rev-vdW-DF2 run on CH₃C(O)₂CHC(CH₃)O(ads) on Mo(110) finished: d_min(C–Mo), adsorbate C to surface Mo = 2.31 Å, d_min(O–Mo), adsorbate O to surface Mo = 2.10 Å, maximum C-C bond length within the adsorbate = 1.51 Å, longest C–O bond in the adsorbed species = 1.52 Å